{"compound": "tetragonal FeCo₄Zn₅", "space_group": "P4/mmm, tetragonal", "method": "DFT-PBEsol", "remark": "doubtful: it relaxed to a cell whose proportions differ from the given one's by over 8%", "calculated band gap [eV]": 0.00}
{"compound": "trigonal SrPbMgH₆", "space_group": "P3m1, trigonal", "system": "with the lattice vectors of BaSrMgH₆", "method": "hybrid DFT (HSE06)", "calculated band gap [eV]": 2.61}